DFT results

Q: What does transition-state theory on r2SCAN+rVV10 give for the etch step (*Si)3SiF + HCl(g) → (*Si)2SiClF + *SiH (HCl breaking the Si-Si back bond) on H-terminated Si(111) with one H per top-layer Si atom (periodic surface cell, 1.15 nm² in area) (remark: this method missed its lab check on barriers)?
A: The log10 of the gas-surface reaction rate per open site in s⁻¹ at 1 Torr and 25 °C, gas phase as the initial state is -22.7, the log10 of the gas-surface reaction rate per open site in s⁻¹ at 1 Torr and 250 °C, gas phase as the initial state is -11.7, the log10 of the gas-surface reaction rate per open site in s⁻¹ at 1 Torr and 600 °C, gas phase as the initial state is -5.7, the log10(k/s⁻¹) from the adsorbed state at 25 °C is -16.5 and the log10(k/s⁻¹) from the adsorbed state at 250 °C is -4.3.

Task: estimate the transition-state theory on rev-vdW-DF2//r2SCAN+rVV10 result for the reaction Si2H6 → SiH3* + SiH3* (dissociative adsorption) on unpassivated TiN(100) surface (slab model with a 1.16 nm² lateral cell) (remark: r2SCAN+rVV10 missed its lab check on barriers).
Answer: common logarithm of the barrier-crossing frequency per free site, in s⁻¹, from the gas at 1 Torr and 300 °C 4.6, common logarithm of the barrier-crossing frequency per free site, in s⁻¹, from the gas at 1 Torr and 400 °C 4.0, log10(k/s⁻¹) from the adsorbed state at 100 °C 8.8, log10(k/s⁻¹) from the adsorbed state at 200 °C 9.6, log10(k/s⁻¹) from the adsorbed state at 300 °C 10.1 and log10(k/s⁻¹) from the adsorbed state at 400 °C 10.4

Q: What does transition-state theory on ωB97M-V//r2SCAN+rVV10 give for the reaction O-GaMe2* + NH3 → O-GaMe(NH2)* + CH4 (co-reactant's ligand exchange; following O-H* + GaMe3 → O-GaMe2* + CH4; the grafted Ga is bonded to one O and one OH of the surface) on hydroxylated (101) surface of α-cristobalite SiO2, 4.9 OH nm⁻², all single silanols (slab model with a 1.63 nm² lateral cell) (remark: r2SCAN+rVV10 missed its lab check on barriers)?
A: The common logarithm of the barrier-crossing frequency per free site, in s⁻¹, from the gas at 1 Torr and 200 °C is -3.8, the common logarithm of the barrier-crossing frequency per free site, in s⁻¹, from the gas at 1 Torr and 300 °C is -2.9, the common logarithm of the barrier-crossing frequency per free site, in s⁻¹, from the gas at 1 Torr and 400 °C is -2.2, the log10(k/s⁻¹) from the adsorbed state at 100 °C is -7.3, the log10(k/s⁻¹) from the adsorbed state at 200 °C is -3.4 and the log10(k/s⁻¹) from the adsorbed state at 300 °C is -0.9.

Q: What does transition-state theory on HSE06-D3(BJ)//r2SCAN+rVV10 give for the etch step *Hf + *OH + HCl(g) → *Hf-Cl + H2O(g) (HCl turning OH into H2O) on aminated monoclinic HfO2(001) with bridging NH2 and OH densities of 3.8 and 3.8 nm⁻² (periodic surface cell, 1.06 nm² in area) (remark: not checked against measurements; the products lie above the transition state; the surface is metastable, as it has a lower form)?
A: The log10 of the gas-surface reaction rate per open site in s⁻¹ at 1 Torr and 250 °C, gas phase as the initial state is 4.5, the log10 of the gas-surface reaction rate per open site in s⁻¹ at 1 Torr and 600 °C, gas phase as the initial state is 3.7, the log10(k/s⁻¹) from the adsorbed state at 25 °C is 10.8, the log10(k/s⁻¹) from the adsorbed state at 250 °C is 11.3 and the log10(k/s⁻¹) from the adsorbed state at 600 °C is 11.5.

Task: estimate the transition-state theory on RPBE//r2SCAN+rVV10 result for the reaction O-SiH2(NHtBu)* + H2O → O-SiH2(OH)* + tBuNH2 (co-reactant's ligand exchange; following O-H* + SiH2(NHtBu)2 → O-SiH2(NHtBu)* + tBuNH2; the grafted Si is bonded to one O of the surface) on amorphous InGaZnO4 with 6.9 OH per nm² (1.16 nm² cell) (remark: r2SCAN+rVV10 missed its lab check on barriers; one patch of a glass that a learned potential made).
Answer: common logarithm of the barrier-crossing frequency per free site, in s⁻¹, from the gas at 1 Torr and 100 °C -5.1, common logarithm of the barrier-crossing frequency per free site, in s⁻¹, from the gas at 1 Torr and 200 °C -3.7, common logarithm of the barrier-crossing frequency per free site, in s⁻¹, from the gas at 1 Torr and 300 °C -2.9 and common logarithm of the barrier-crossing frequency per free site, in s⁻¹, from the gas at 1 Torr and 400 °C -2.2

Task: estimate the transition-state theory on RPBE//r2SCAN+rVV10 result for the etch step (*Si)2(*SiH)GeF + HF(g) → (*Si)2GeF2 + *SiH2 (HF breaking the Ge-Si dimer bond) on Si0.5Ge0.5(100)(2×1) with one H per dimer atom (1.22 nm² cell, Ge site starting with one 1.76 Å bond to F and 2.40, 2.41 and 2.45 Å bonds to Si) (remark: r2SCAN+rVV10 missed its lab check on barriers; one random arrangement of the alloy).
Answer: log10 of the gas-surface reaction rate per open site in s⁻¹ at 1 Torr and 25 °C, gas phase as the initial state -19.5, log10 of the gas-surface reaction rate per open site in s⁻¹ at 1 Torr and 250 °C, gas phase as the initial state -9.7, log10 of the gas-surface reaction rate per open site in s⁻¹ at 1 Torr and 600 °C, gas phase as the initial state -4.5 and log10(k/s⁻¹) from the adsorbed state at 25 °C -11.9

Task: estimate the transition-state theory on rev-vdW-DF2//r2SCAN+rVV10 result for the reaction Si2H6(g) → Si2H5* + H* (dissociative adsorption; Si2H5 goes to the Ge atom and H to the Si atom) at the two atoms of one dimer (bare Si and bare Ge) on clean Si0.75Ge0.25(001)-2×1, strained to the lattice of Si (−1.0%) (2.36 nm² cell) (remark: r2SCAN+rVV10 missed its lab check on barriers; one random arrangement of the alloy).
Answer: common logarithm of the barrier-crossing frequency per free site, in s⁻¹, from the gas at 1 Torr and 400 °C 2.3, common logarithm of the barrier-crossing frequency per free site, in s⁻¹, from the gas at 1 Torr and 600 °C 2.0, common logarithm of the barrier-crossing frequency per free site, in s⁻¹, from the gas at 1 Torr and 800 °C 1.9, common logarithm of the barrier-crossing frequency per free site, in s⁻¹, from the gas at 1 Torr and 1000 °C 1.9, log10(k/s⁻¹) from the adsorbed state at 400 °C 9.0 and log10(k/s⁻¹) from the adsorbed state at 600 °C 9.5

Task: estimate the transition-state theory on r2SCAN+rVV10 result for the reaction SiH3Cl(g) → SiH3* + Cl* (dissociative adsorption) at the two atoms of one dimer (bare Ge and bare Ge) on 2×1-reconstructed Ge(001), otherwise H-terminated (slab model with a 2.56 nm² lateral cell) (remark: this method missed its lab check on barriers).
Answer: common logarithm of the barrier-crossing frequency per free site, in s⁻¹, from the gas at 1 Torr and 300 °C 1.5, common logarithm of the barrier-crossing frequency per free site, in s⁻¹, from the gas at 1 Torr and 400 °C 1.6, common logarithm of the barrier-crossing frequency per free site, in s⁻¹, from the gas at 1 Torr and 500 °C 1.7, log10(k/s⁻¹) from the adsorbed state at 300 °C 8.7, log10(k/s⁻¹) from the adsorbed state at 400 °C 9.2 and log10(k/s⁻¹) from the adsorbed state at 500 °C 9.5